formula, space group, case, functional, remark, result
titanium diphosphide, No. 62, -, rev-vdW-DF2, not checked against measurements, harmonic free energy of formation at 200 °C (from solid Ti and black phosphorus) -0.856 eV/atom; harmonic free energy of formation at 300 °C (from solid Ti and black phosphorus) -0.850 eV/atom; harmonic free energy of formation at 400 °C (from solid Ti and black phosphorus) -0.845 eV/atom
Si–Br bond rupture in liquid water by H2O attack on Si(SiH3)3–Br (a model cluster for halogen-etched Si), -, "3 additional explicit water molecules, pure water, associative mechanism", ωB97M-V/C-PCM//B3LYP-D4, "this method missed its lab check; the change with temperature is unreliable; rough, as its top isn't a saddle", "log10 of the Eyring rate per bond in s⁻¹ (80 °C, in pure water) 7.7; log10 of the Eyring rate per bond in s⁻¹ (160 °C, in pure water) 7.5"